With PBEsol ΔSCF on r²SCAN+rVV10 geometries, we obtain for a surface Hf atom (bonded to 6 O, and to N of the adsorbate; 1.3 Å below the adsorbate-free surface's top heavy atom; one of 2 alike) beside the adsorbed product of the step SiMe3(NMe2) → SiMe3* + NMe2* on pristine monoclinic HfO2(-111) (θ = 0.76 nm⁻²) (remark: its lab check passed, but had no case like this; its calibration, in a metal, may not carry over; the product may have lower forms; less sure for a transition metal in a compound) a Hf 4f7/2 BE (vs. E_vac of the adsorbate-free surface, one-point calibration to experiment) of 21.16 eV.

Calculations on a Hf atom (in C6H19BHfN3O2; bonded to 3 N and O, and to O of the surface) of the adsorbed product of the step B-O-H* + Hf(NMe2)4 → B-O-Hf(NMe2)3* + HNMe2 (earlier: BCl3 binds at O-H and loses Cl as HCl, then H2O replaces the grafted group's Cl with OH, releasing HCl (twice)) on silanol-terminated SiO2 (α-cristobalite, (101) face) with 4.9 single ≡Si–OH sites per nm² (θ = 0.61 nm⁻²) with HSE06 ΔSCF on r²SCAN+rVV10 geometries (remark: its lab check passed, but had no case like this; its calibration, in a metal, may not carry over; the product may have lower forms; less sure for a transition metal in a compound) yield a Hf 4f7/2 BE (vs. E_vac of the adsorbate-free surface, one-point calibration to experiment) of 20.87 eV.